Computed values

| Crystal | Space group | Functional | Modulus of elasticity in shear [GPa] | Modulus of elasticity in tension [GPa] |
|---|---|---|---|---|
| Cr2FeP3 | Pnma | r2SCAN | 109 | 248 |
| B4ReW | P-6m2 | r2SCAN | 271 | 642 |